Crystal	Symmetry	Case	Functional	Remark	Result
bare SrO-terminated tetragonal SrTiO₃(001) after adsorption of 14.9 HF per nm²	-	cell area 1.21 nm²	r2SCAN+rVV10	a rebuilt layer, which a real surface needn't reach	no. of broken back bonds (whole cell) 40
amorphous SiOₓ with x = 1.5 (modelled as Si44O66)	-	reaction Si-O + H2 → Si-H + H-O of one molecule with one Si-O bond, at one 1.62 Å bond picked as typical, with the attacked Si bonded to 3 O and 1 Si, and the leaving O to 2 Si at an angle of 148° to the bond	r2SCAN on r2SCAN+rVV10 geometries	the same calculation in r2SCAN+rVV10 missed its lab check on reaction energies; the glass is a bond-switching model	ΔE_rxn (vs. free molecule + empty glass, negative = favourable) 1.89 eV
In-Ga-Zn oxide (amorphous, 2:3:1 metal atomic ratio)	-	O atom (bonded to 1 In and 3 Ga; 3.00 Å from the defect) at an O vacancy holding one H (charge -1; as H on metal; the missing O was bonded to 1 In, 1 Ga and 2 Zn; nearest metals Zn at 1.8 Å, Zn at 1.9 Å, Ga at 2.1 Å, In at 2.4 Å and In at 3.4 Å)	HSE06 on r2SCAN geometries	such values missed their lab check; a learned potential made the glass; metals trap two of the electrons, and in HSE06 such forms are almost never as stable as charge +1	nuclear quadrupole coupling constant C_Q of ¹⁷O 3.00 MHz
alpha-Al2O3	R-3c	Mn on Al's site, net spin 3 μB at charge +1 and 4 μB at charge 0	DFT (r2SCAN)	a lower electronic state was found; such energies were too low in their lab check	classical (Franck-Condon) emission energy for radiative electron capture at charge +1 3.23 eV; vertical absorption energy for exciting an electron from the defect at charge 0 to the conduction band 5.97 eV; vertical emission energy for radiative capture of a hole by the defect in charge state 0 1.18 eV; vertical hole photoionization energy of the defect in charge state +1 3.92 eV
Al(N(CH₃)₂)3 on the Al/Ru-terminated RuAl(110) surface	-	-	optB88-vdW//rev-vdW-DF2	the same calculation in rev-vdW-DF2 missed its lab check on binding energies	adsorption free energy in the harmonic approximation at 200 °C and 10 Pa -1.37 eV; adsorption free energy in the harmonic approximation at 300 °C and 10 Pa -1.04 eV; adsorption free energy in the harmonic approximation at 400 °C and 10 Pa -0.71 eV
AlCl₃* dissociation into AlCl₂* and Cl* on Al-terminated Al₃Ti(110) with 8.6 preadsorbed Br atoms per nm²	-	A = 1.4 nm²	harmonic transition-state theory on r2SCAN+rVV10//rev-vdW-DF2	the same calculation in rev-vdW-DF2 missed its lab check on clean surfaces' barriers; the layer has a lower arrangement that the search missed; the surface itself rearranges; the layer rearranges into a higher form than its reference, and a lower one may exist; may include a further rebuilding of the surface; only an estimate, as no saddle converged; may be too fast, as any rise to the separated fragments isn't counted	log10 γ (reaction probability per gas-phase collision with the surface, no blocking by the layer, 300 °C) -9.2
SiC	No. 186	wurtzite phase, under uniaxial tensile stress in the [101̄0] direction	DFT (r2SCAN)	not checked against measurements	engineering strain at the peak of the tensile stress–strain curve 17.5 %
perovskite (CaTiO₃)_8 containing 1 Ca-site Ba and 1 Ti-site Hf	-	one special quasirandom structure, stress-free, space group P1	DFT (PBEsol)	not checked against measurements	maximum zone-center optical frequency ω_max for the 40-atom cell excluding LO-TO splitting 811 cm^-1